HfZr5Fe8In2 (space group C2/m) / HSE06 hybrid DFT / volume per atom: 15.3 Å³/atom
Cd4HgS4Te (010) surface (space group Cm), 4.2 Å thick layer / DFT (PBEsol) / surface formation energy: 0.29 J m⁻²
barium indium oxide (Ba6In2O) (space group P21/c), neutral missing O atom (v(O)), 36-atom supercell, elemental reference states / r2SCAN meta-GGA / E_f: 5.47 eV
magnesium copper phosphide (MgCuP) (space group F-43m) / PET-OMat-S (machine-learned potential) (remark: without LO-TO splitting) / ω_max(Γ): 320 1/cm
KNaAu2Se2 (space group Amm2), neutral Se-on-Au antisite, 24-atom cell / DFT (PBEsol) / total magnetic moment per cell: 0.912 Bohr magnetons / maximum spin magnetic moment on a single atom: 0.178 Bohr magnetons
intermetallic ZrNbMo (space group Imma), W-on-Mo substitution (W(Mo)), dopant: W, 25% / WC / DOS near E_F (about ±0.4 eV): 1.089 states/eV per atom
Sr6ZnIn (space group C2/m), Hf substituting for Sr (12-fold site), 1 in 24 / HISS / DOS near E_F (about ±0.4 eV): 0.754 states/eV per atom
intermetallic MgZrSn, (001) film, film thickness ~8 Å, plane indexed on the ordered lattice, Ge replacing the outermost Sn atoms / DFT (PBEsol) / DOS near E_F (about ±0.2 eV): 1.121 states/eV per atom
CuC4N2H4Cl2, sheet / r²SCAN+D3(BJ)-ATM / E_vac − E_CBM: 4.62 eV
Ta4In (space group I4/m), (001) surface, 6.9 Å film / HSE06 hybrid DFT / DOS near E_F (about ±0.2 eV): 0.569 states/eV per atom
intermetallic CoNi2Al2, (001) film, film thickness ~7 Å, plane indexed on the ordered lattice, Ag replacing the outermost Ni atoms / TASK / work function: 3.90 eV
BaSrPdAg3Ga4 (space group I212121) / DFT (PBEsol) / ΔH_f: -0.40 eV per atom
orthorhombic Ga2Se3 (space group Imm2) / DD-PBE0 / computed largest spacing between adjacent energy levels near the Fermi level: 1.548 eV / computed energy gap between occupied and unoccupied states: 1.548 eV [observed: Ga2Se3 (β, Cc): band gap 2.04 eV (77 K, indirect, electroabsorption)]
bismuth indium manganese oxide (BiInMn2O6) (space group R3) / r2SCAN meta-GGA / lattice parameter a: 5.405 angstrom / cell length c: 13.93 angstrom
CaInO2Cl (space group C2/m) / r2SCAN meta-GGA / lattice parameter a: 11.11 angstrom / b-axis lattice constant: 3.970 angstrom / cell length c: 8.467 angstrom
intermetallic PdNi4, (110) film, around 9 Å thick, {100} surface in the parent cubic setting, substitutional Au on the outermost Pd sites / HSE06 hybrid DFT / computed band gap E_g: 0.00 eV